Calculated properties

RuO₂ (space group P4₂/mnm, No. 136), cleavage along the (110) plane, rutile-type structure, cut between atomic planes 0.70 Å apart, with O outermost on both sides by r2SCAN (remark: alternating moments, which are left out, would lower it) -> rigid decohesion energy at an opening of 1.05 Å 2.452 J/m2, rigid decohesion energy at an opening of 1.4 Å 2.840 J/m2, rigid decohesion energy at an opening of 1.9 Å 3.114 J/m2, rigid decohesion energy at an opening of 2.6 Å 3.261 J/m2, rigid decohesion energy at an opening of 3.6 Å 3.322 J/m2, rigid separation energy in the large-separation limit 3.343 J/m2
Sc (space group P6₃/mmc, No. 194), cleavage along the (011̄2) plane, cut between atomic planes 1.29 Å apart by r2SCAN (remark: a lower, probably false magnetic state was set aside) -> rigid decohesion energy at an opening of 1.05 Å 0.901 J/m2, rigid decohesion energy at an opening of 1.4 Å 1.294 J/m2, rigid decohesion energy at an opening of 1.9 Å 1.776 J/m2, rigid decohesion energy at an opening of 2.6 Å 2.247 J/m2, rigid decohesion energy at an opening of 3.6 Å 2.594 J/m2, rigid separation energy in the large-separation limit 2.779 J/m2
Mo (space group Im-3m), cleavage through a sheet of Cd on Mo sites in the (100) plane, 2.52 Cd per nm² or 1 per 4 primitive cells of the plane, neutral cell, cut between atomic planes 1.58 Å apart by r2SCAN (remark: r2SCAN probably overstates the clean faces' magnetism) -> rigid decohesion energy at an opening of 0.25 Å 0.367 J/m2, rigid decohesion energy at an opening of 0.45 Å 0.990 J/m2, rigid decohesion energy at an opening of 0.65 Å 1.715 J/m2, rigid decohesion energy at an opening of 0.9 Å 2.609 J/m2, rigid decohesion energy at an opening of 1.4 Å 4.058 J/m2, rigid decohesion energy at an opening of 2.2 Å 5.362 J/m2
Bi (space group R-3m), cleavage on the (11-20) plane, A7 structure, cut between atomic planes 2.27 Å apart by r2SCAN -> rigid decohesion energy at an opening of 1.05 Å 0.653 J/m2, rigid decohesion energy at an opening of 1.4 Å 0.876 J/m2, rigid decohesion energy at an opening of 1.9 Å 1.089 J/m2, rigid decohesion energy at an opening of 2.6 Å 1.232 J/m2, rigid decohesion energy at an opening of 3.6 Å 1.292 J/m2, rigid separation energy in the large-separation limit 1.310 J/m2
Cu (space group Fm3̄m, No. 225), cleavage along a (111) plane doped with Ru at Cu sites, 18.09 Ru per nm² or 1 per primitive cell of the plane, neutral cell, cut between atomic planes 2.06 Å apart by r2SCAN -> rigid decohesion energy at an opening of 0.25 Å 0.347 J/m2, rigid decohesion energy at an opening of 0.45 Å 0.848 J/m2, rigid decohesion energy at an opening of 0.65 Å 1.389 J/m2, rigid decohesion energy at an opening of 0.9 Å 1.985 J/m2, rigid decohesion energy at an opening of 1.4 Å 2.798 J/m2, rigid decohesion energy at an opening of 2.2 Å 3.381 J/m2
ZrC (space group Fm3̄m, No. 225), cleavage along the (210) plane, cut between atomic planes 1.05 Å apart, with Zr and C outermost on both sides by r2SCAN -> rigid decohesion energy at an opening of 0.15 Å 0.162 J/m2, rigid decohesion energy at an opening of 0.3 Å 0.550 J/m2, rigid decohesion energy at an opening of 0.45 Å 1.056 J/m2, rigid decohesion energy at an opening of 0.6 Å 1.607 J/m2, rigid decohesion energy at an opening of 0.8 Å 2.338 J/m2, rigid decohesion energy at an opening of 1.05 Å 3.168 J/m2
Rh (space group Fm3̄m, No. 225), cleavage along a (111) plane doped with Ca at Rh sites, 4.0 Ca per nm² or 1 per 4 primitive cells of the plane, neutral cell, cut between atomic planes 2.19 Å apart by r2SCAN (remark: r2SCAN probably overstates the clean faces' magnetism) -> rigid decohesion energy at an opening of 0.25 Å 0.353 J/m2, rigid decohesion energy at an opening of 0.45 Å 0.891 J/m2, rigid decohesion energy at an opening of 0.5 Å 1.035 J/m2, rigid decohesion energy at an opening of 0.65 Å 1.460 J/m2, rigid decohesion energy at an opening of 0.9 Å 2.103 J/m2, rigid decohesion energy at an opening of 1.4 Å 3.030 J/m2
CoSi₂ (space group Fm3̄m, No. 225), cleavage along a (111) plane doped with Ru at Co sites, fluorite-type structure, 2.05 Ru per nm² or 1 per 4 primitive cells of the plane, neutral cell, cut between atomic planes 1.53 Å apart, with Si outermost on both sides by r2SCAN -> rigid decohesion energy at an opening of 2.2 Å 3.172 J/m2, rigid separation energy in the large-separation limit 3.352 J/m2